Simulation summary

formula	case	method	remark	result
O vacancy with added H near the amorphous Al2O3/amorphous In3GaZn2O8 interface	a-In3GaZn2O8 side of interface 1, d = 0.4 Å	HSE	one site in one model; shallow levels aren't counted; the passivant doesn't stay bonded at the defect; its depth differs with its charge	stable charge across the gap of amorphous In3GaZn2O8 3 e
Si(100)-(2×1), with one H on each dimer atom	etch step (*O)(*Si)(*SiH)SiF + HF(g) → (*O)(*SiH)SiF2 + *SiH (HF breaking the Si-Si back bond; O inserted in one of its back bonds), 1.18 nm² cell	HSE06-D3(BJ)//r2SCAN+rVV10	not checked against measurements	adsorption energy before reaction (negative if bound) -0.35 eV; reaction energy (from the separated reactants to the product) -1.32 eV
Li and P co-doped wurtzite AlN (4.17% and 4.17% of cation sites, respectively)	fully relaxed, single Al44Li2P2N48 SQS	r2SCAN+rVV10	-	mean Born effective charge of N (perpendicular to c) -2.51 e; mean Born effective charge of N (along c) -2.66 e
rutile TiO2 with 2 Al for Ti and 1 O vacancy in 8 formula units	lowest arrangement found, (101) film clamped to the lattice of SnO2, space group P1, the ideal rutile cell's axes	LDA	the same calculation in r2SCAN+rVV10 missed its lab check; the cell is polar, so this may be a frozen ferroelectric's response; r2SCAN+rVV10 missed a lab check of how strain shifts anatase's soft mode; undoped rutile TiO2 comes out much too soft	soft-mode frequency along a 108 cm-1; soft-mode frequency along b 108 cm-1; soft-mode frequency along c 70 cm-1; soft-mode share of the ionic permittivity along a 0.22; soft-mode share of the ionic permittivity along b 0.31; soft-mode share of the ionic permittivity along c 0.11
lone Ir atom adsorbed on Mo(110) with both in-plane lattice constants expanded by 3%	-	r2SCAN+rVV10	-	distance to the nearest Mo atom (at the easiest hop's saddle) 2.37 Å; height above the clean surface's outermost atom (at the easiest hop's saddle) 1.79 Å; Bader charge (at the easiest hop's saddle) -0.86 e; magnitude of its Hirshfeld spin moment (at the easiest hop's saddle) 0.00 μB
CrOBr⁻(g) → CrBr(g) + O⁻(g)	-	ωB97M-V//ωB97X-D3(BJ)	not checked against measurements; unsure, as CCSD(T) disagrees	dissociation energy at 0 K 5.15 eV
bare Ru(0001) surface	reaction [C4H7O]* + Ru(tmm)(CO)3 → [C4H7O]Ru(tmm)(CO)2* + CO (Ru(tmm)(CO)3 = tricarbonyl(trimethylenemethane)ruthenium) at a full inhibitor layer of butanal (bound by butanal → C4H7O* + ½ H2; 3.8 per nm²), less one molecule per cell,, 1.57 nm² supercell, gas pressure 10 Pa	transition-state theory on optB88-vdW//r2SCAN+rVV10	not checked against measurements; the separated products may be too high; with estimated vibrations	Arrhenius activation energy of desorption of the gaseous product (250 °C) 1.19 eV; log10 of the rate constant of desorption of the gaseous product in s⁻¹ (250 °C) 3.2
diamond-cubic Ge	vanadium interstitial, total magnetic moment 3 μB for q = +2 and 4 μB for q = +1	DD-r2SCAN	-	transition level above valence band (+2/+1) 0.29 eV; transition level below conduction band (+2/+1) 0.41 eV